HSE06 run on diamond cubic Si (Fd-3m), B on a lattice site next to Zn on a lattice site, charge 0, spin 1/2, about Cs symmetry, nucleus: Si with 4 Si at 2.36 to 2.37 Å, 3.81 Å from the atom with the most spin, mean of 2 alike, the lower in isotropic coupling's size of 2 such (remark: the ground state is unsure; probably depends on the cell's size; the isotropic part lacks core polarization) finished: ²⁹Si HFC Axx (principal value of smallest magnitude) = -3.19 MHz, median-magnitude eigenvalue of A(²⁹Si) = -3.32 MHz, largest-magnitude principal value of the ²⁹Si hyperfine tensor = -12.5 MHz
HSE06 run on 4H-SiC (P63mc), O on C's site next to interstitial F, 4H polytype, charge 0, spin 1/2, on the quasi-cubic site of C, about Cs symmetry, nucleus: Si with 4 C at 1.89 to 1.90 Å, 3.3 Å from the atom with the most spin (remark: the isotropic part lacks core polarization) finished: ²⁹Si HFC Axx (principal value of smallest magnitude) = -87.4 MHz, median-magnitude eigenvalue of A(²⁹Si) = -87.9 MHz, largest-magnitude principal value of the ²⁹Si hyperfine tensor = -94.3 MHz
HSE06 run on sinoite (Si2N2O), substitutional P on the Si site, charge 0, spin 1/2, about C1 symmetry, nucleus: Si with 1 O at 1.65 Å and 3 N at 1.72 to 1.73 Å, 3.02 Å from the atom with the most spin (remark: this charge is never the stable one; the isotropic part lacks core polarization) finished: ²⁹Si HFC Axx (principal value of smallest magnitude) = 4.21 MHz, median-magnitude eigenvalue of A(²⁹Si) = 6.61 MHz, largest-magnitude principal value of the ²⁹Si hyperfine tensor = 7.55 MHz
HSE06 run on low quartz (SiO2), substitutional Cr on the Si site, charge 0, spin 1, about C2 symmetry, nucleus: Si with 4 O at 1.61 to 1.62 Å, 3.13 Å from the atom with the most spin, mean of 2 alike, the higher in isotropic coupling's size of 2 such (remark: the isotropic part lacks core polarization) finished: ²⁹Si HFC Axx (principal value of smallest magnitude) = -3.72 MHz, median-magnitude eigenvalue of A(²⁹Si) = -4.34 MHz, largest-magnitude principal value of the ²⁹Si hyperfine tensor = -6.43 MHz
HSE06 run on zinc-blende Si0.5Ge0.5, substitutional P on the Ge site next to a missing Si atom, an ordered alloy, charge -2, spin 1/2, about Cs symmetry, nucleus: Si with 4 Ge at 2.40 to 2.41 Å, 6.22 Å from the atom with the most spin, mean of 2 alike (remark: the isotropic part lacks core polarization) finished: ²⁹Si HFC Axx (principal value of smallest magnitude) = -6.52 MHz, median-magnitude eigenvalue of A(²⁹Si) = -6.83 MHz, largest-magnitude principal value of the ²⁹Si hyperfine tensor = -9.60 MHz
HSE06 run on β-Si3N4, substitutional Sn on the Si site, charge -1, spin 1/2, about Cs symmetry, nucleus: Si with 4 N at 1.71 to 1.73 Å, 5.88 Å from the atom with the most spin, mean of 2 alike (remark: this charge is never the stable one; the isotropic part lacks core polarization) finished: ²⁹Si HFC Axx (principal value of smallest magnitude) = -6.50 MHz, median-magnitude eigenvalue of A(²⁹Si) = -6.58 MHz, largest-magnitude principal value of the ²⁹Si hyperfine tensor = -7.48 MHz